Formula & Case & Theory & Remark & Result \\
\hline
6H-SiC(0001) covered by Er$_3$Si$_5$ & - & r2SCAN with HSE06 band edges & this method failed its lab check; 4f levels left out & electron Schottky barrier 1.43 eV; hole Schottky barrier 1.48 eV \\
Zr3Ga2 on 3C-SiC(001) & - & DFT-r2SCAN & - & interface energy 1.22 J/m² \\
WSi$_2$(001) [I4/mmm] covered by HfO$_2$(010) [Pbca] & - & r2SCAN+rVV10 & this method missed its lab check & film-normal component of the film material's bulk static dielectric tensor 22.4; bulk-crystal electronic permittivity of the film material in the film's out-of-plane direction 4.88 \\
c-BN(110) covered by YSb & - & r2SCAN with HSE06 band edges & this method failed its lab check & electron Schottky barrier 2.72 eV; hole Schottky barrier 3.06 eV \\
MgPt on amorphous SiO2 & - & r2SCAN with HSE06 band edges & a learned potential made the glass; doubtful & hole Schottky barrier 5.818 eV \\
AlGaN$_2$(010) [Pmc2$_1$] [wurtzite (10-10)] covered by Nb$_2$B$_3$(010) [Cmcm] & - & r2SCAN+rVV10 & - & minimum distance across the interface d$_{min}$ 2.44 Å; interfacial dipole shift 0.19 eV \\
I-4 Ti3Ge(101) on P63/mmc K3P(10-10) & - & r2SCAN+rVV10 with HSE06 band edges & this method failed a lab check: a barrier's change between two metals on one substrate & electron Schottky barrier 0.03 eV; hole Schottky barrier 0.84 eV \\
Im-3m K(110) on Pnma LaLuO3(001) & - & r2SCAN+rVV10 & this method failed a lab check: work of separation & work of separation W$_{sep}$ 0.40 J/m² \\
Rh(001)–InTaO$_4$($\bar{1}$11) interface & - & r2SCAN+rVV10 with HSE06 band edges & - & electron Schottky barrier 2.24 eV \\
AlNi on amorphous SiO2 & - & DFT-r2SCAN & a learned potential made the glass & effective workfunction Φ$_{eff}$ 4.112 eV; metal work function after separation from the dielectric 4.335 eV; unrelaxed work of adhesion 0.669 J/m² \\
BaMg$_2$Sb$_2$(0001) [P$\bar{3}$m1] covered by CdTe(111)B [F$\bar{4}$3m] & - & r2SCAN+rVV10 & - & work of separation W$_{sep}$ 0.92 J/m²; minimum distance across the interface d$_{min}$ 2.77 Å; interfacial dipole shift 0.71 eV \\
P212121 ZnO2H2(010) on Fddd RuGa2(010) & - & r2SCAN+rVV10 with HSE06 band edges & - & band offset VBM(ZnO$_2$H$_2$) − VBM(RuGa$_2$) -3.80 eV; band offset CBM(ZnO$_2$H$_2$) − CBM(RuGa$_2$) 0.53 eV \\
Al$_{0.25}$Ga$_{0.75}$N on GaN(0001) with Cu incorporated interstitially at the interface & sheet concentration of 2.85×10¹⁴ atoms/cm² & DFT-r2SCAN & - & ΔE (main interface site → interstitial site in bulk GaN) 0.07 eV; interfacial interstitial energy relative to the main interface site 0.00 eV; ΔE (main interface site → interstitial site in bulk Al$_{0.25}$Ga$_{0.75}$N) 0.04 eV \\
Be(0001) on YF3(111) (β-YF3 structure) & - & r2SCAN+rVV10 & this method failed a lab check: a work of adhesion's change between two substrates & work of separation W$_{sep}$ 0.48 J/m²; min(W$_{sep}$, 2γ_metal) 0.48 J/m²; contact angle (CA) 139 deg \\
P-3m1 Sc2C(01-11) on F-43m GaP(110) & - & r2SCAN+rVV10 & this method failed a lab check: work of separation & work of separation W$_{sep}$ 2.11 J/m² \\
Cu2ZnGeS4(001)/HfO2(010) (Pbca) heterointerface & - & r2SCAN+rVV10 with HSE06 band edges & - & band offset VBM(Cu$_2$ZnGeS$_4$) − VBM(HfO$_2$) 2.67 eV; band offset CBM(Cu$_2$ZnGeS$_4$) − CBM(HfO$_2$) -1.68 eV \\
P-3m1 CaMg2N2(10-11) on R-3m SrCN2(11-20) & - & r2SCAN+rVV10 with HSE06 band edges & - & band offset VBM(CaMg$_2$N$_2$) − VBM(SrCN$_2$) 1.78 eV; band offset CBM(CaMg$_2$N$_2$) − CBM(SrCN$_2$) 0.68 eV \\
amorphous Sc$_{0.8}$Ta$_{0.2}$O$_{1.24}$N$_{0.31}$/Si$_3$Ge interface & - & r2SCAN with hybrid band edges & a learned potential made the glass; this method failed its lab check & band offset CBM(Sc$_{0.8}$Ta$_{0.2}$O$_{1.24}$N$_{0.31}$) − CBM(Si$_3$Ge) 1.305 eV; band offset VBM(Si$_3$Ge) − VBM(Sc$_{0.8}$Ta$_{0.2}$O$_{1.24}$N$_{0.31}$) 2.404 eV \\
amorphous Al$_2$O$_3$ with a largely disordered HfIr overlayer, with 7 interfacial O atoms per nm² & - & DFT-r2SCAN & a learned potential made the glass; this method failed its lab check & effective workfunction Φ$_{eff}$ 4.144 eV \\
InGaO$_3$(11$\bar{2}$0) [P6$_3$/mmc]/ScF$_3$(110) [Pm$\bar{3}$m] & - & r2SCAN+rVV10 with HSE06 band edges & - & band offset VBM(InGaO$_3$) − VBM(ScF$_3$) 2.68 eV; band offset CBM(InGaO$_3$) − CBM(ScF$_3$) -2.82 eV \\
CdSTe (18.75% Te)/Zn$_{0.25}$Cd$_{0.75}$S$_{0.375}$Se$_{0.625}$ heterojunction, pseudomorphic on ZnTe(001) & - & HSE06 + spin-orbit coupling & - & band offset CBM(Zn$_{0.25}$Cd$_{0.75}$S$_{0.375}$Se$_{0.625}$) − CBM(CdS$_{0.8125}$Te$_{0.1875}$) 0.009 eV; band offset VBM(CdS$_{0.8125}$Te$_{0.1875}$) − VBM(Zn$_{0.25}$Cd$_{0.75}$S$_{0.375}$Se$_{0.625}$) 0.111 eV; calculated band gap E$_g$ of CdS$_{0.8125}$Te$_{0.1875}$ 1.494 eV; calculated band gap E$_g$ of Zn$_{0.25}$Cd$_{0.75}$S$_{0.375}$Se$_{0.625}$ 1.614 eV \\
Fm-3m PtIn2(110) on P-3m1 HfS2(0001) & - & r2SCAN+rVV10 with HSE06 band edges & this method failed a lab check: a barrier's change between two metals on one substrate & electron Schottky barrier 0.23 eV; hole Schottky barrier 1.62 eV \\
ZnSe(110) [F$\bar{4}$3m]/InGaP$_2$(112) [P$\bar{4}$m2] [zincblende (110)], coincidence cell 2 & - & r2SCAN+rVV10 with dielectric-dependent hybrid r2SCAN band edges & not checked against measurements & band offset VBM(ZnSe) − VBM(InGaP$_2$) -0.74 eV; band offset CBM(ZnSe) − CBM(InGaP$_2$) 0.11 eV \\
InGaP$_2$(001) covered by HfSn & - & r2SCAN with HSE06 band edges & this method failed its lab check & electron Schottky barrier 0.90 eV; hole Schottky barrier 0.84 eV \\